Computed values

AgCa4N2Sn (space group Amm2) was studied in r2SCAN, where its bulk modulus B equals 52 GPa.

Ag3F7Zn (space group Cm) was studied in r2SCAN, where its bulk modulus B equals 57 GPa.